First-principles data

Crystal & Functional & Remark & Bond dissociation energy (BDE) at 0 K [eV] \\
\hline
gas-phase dissociation BCl2(SMe) → BCl2 + SMe & CCSD(T)//ωB97X-D3(BJ) & not checked against measurements & 4.43 \\
TeH + CF$_{3}$ dissociation channel of the isolated TeH(CF$_{3}$) molecule & ωB97M-V//ωB97X-D3(BJ) & not checked against measurements & 2.18 \\
HfCl$_{2}$ + NH$_{3}$ dissociation channel of the isolated HfCl$_{2}$(NH$_{3}$) molecule & r2SCAN-D4//ωB97X-D3(BJ) & not checked against measurements & 0.93 \\
gas-phase dissociation IrCp(OH2) → Ir(OH2) + Cp & PBE0-D3(BJ)//ωB97X-D3(BJ) & not checked against measurements; includes a large, rough spin-orbit shift; a ground state's spin is unsure & 3.49 \\
gas-phase dissociation ZnCl2(NHMe2) → ZnCl(NHMe2) + Cl & B2GP-PLYP-D3(BJ)//ωB97X-D3(BJ) & not checked against measurements & 4.63 \\
gas-phase dissociation BCl3(NHMe2) → BCl3 + HNMe2 & CCSD(T)//ωB97X-D3(BJ) & not checked against measurements & 1.44 \\
the gas-phase dissociation WHF2 → WF2 + H & B2GP-PLYP-D3(BJ)//ωB97X-D3(BJ) & not checked against measurements; a ground state's spin is unsure & 2.44 \\
gas-phase fragmentation of Si(NSi$_{2}$H$_{6}$) into atomic silicon and NSi$_{2}$H$_{6}$ & ωB97M-V//ωB97X-D3(BJ) & not checked against measurements & 4.53 \\
gas-phase VO$_{2}$Br fragmenting into VO$_{2}$ and atomic bromine & r2SCAN-D4//ωB97X-D3(BJ) & not checked against measurements & 3.87 \\
gas-phase GeHBr fragmenting into GeH and atomic bromine & CCSD(T)//ωB97X-D3(BJ) & not checked against measurements & 3.39 \\
gas-phase dissociation Ga(vinyl)3 → Ga(vinyl)2 + C2H3 & B2GP-PLYP-D3(BJ)//ωB97X-D3(BJ) & not checked against measurements & 3.66 \\
the gas-phase dissociation Ge(OH)(OtBu) → Ge(OtBu) + OH & PBE0-D3(BJ)//ωB97X-D3(BJ) & not checked against measurements & 4.37 \\